In4AlP3N2 (Cm) was studied in r²SCAN, where its mean interatomic distance between phosphorus and its 4 nearest neighbouring atoms equals 2.486 Å and its mean interatomic distance between nitrogen and its 4 nearest neighbouring atoms equals 2.182 Å.
Within PET-OMat-S (machine-learned potential), TaIr2 (Cmcm) is found to have an average volume per atom of 15.6 Å^3/atom.
Within HSE, chalcopyrite AgGaSe2 (I-42d) (at 3 GPa) is found to have a relative change in volume ΔV/V0 of -4.760 %.
Within PET-MAD-S 1.6 (machine-learned potential), ZrTiGe2Sb2 (P4mm) is found to have a Voigt–Reuss–Hill shear modulus of 71.29 GPa, an E_VRH of 168.7 GPa, a single-crystal elastic constant C11 of 147.7 GPa, a single-crystal elastic constant C12 of 61.85 GPa, a single-crystal elastic constant C13 of 47.29 GPa and a single-crystal elastic constant C33 of 194.0 GPa.
NiPdIn4 (P4/mmm) was studied in r²SCAN (remark: doubtful), where its average DOS within approximately ±0.4 eV of the Fermi level equals 0.364 states/eV per atom.
Ca5As5P3 (Cm) was studied in PET-OMAD-S+D3(BJ) (machine-learned potential), where its K0 equals 56 GPa.
Within MACE-MPA-0 (machine-learned potential), zinc-blende AlAs (F-43m) (+1% biaxial strain in the (111) plane) is found to have a ΔE vs. the undeformed cell of 2.380 meV per atom and an average in-plane stress (tensile positive) of 1.611 GPa.
Within HSE, AgCu3Ga2 (P3m1) (on the lattice of AgCu3Al2) is found to have an average DOS within approximately ±0.2 eV of the Fermi level of 0.233 states/eV per atom.
CaZn5S4Se2 (P3m1) was studied in r2SCAN+rVV10 (remark: doubtful: it includes the strain energy of another functional's geometry), where its formation energy per atom equals -1.06 eV per atom.
Within OFR2, Sc2RuCo (P4/mmm) is found to have an average DOS within approximately ±0.2 eV of the Fermi level of 0.476 states/eV per atom and a mean Fermi velocity ⟨vF⟩ of 5.222 10⁵ m/s.
Ba2CaC3N6 (C2/m) was studied in GGA-PBEsol, where its static k value equals 9.4.
Within HSE, c-Zr3N4 (-0.5% isotropic strain within the (110) plane) (remark: without LO-TO splitting) is found to have a highest optical phonon frequency at Γ of 690 1/cm.